* Ti2C (I41/amd), Zn substituting for Ti, 1 in 16: PET-MAD-S 1.6 (machine-learned potential) ΔE$_{sub}$ 2.26 eV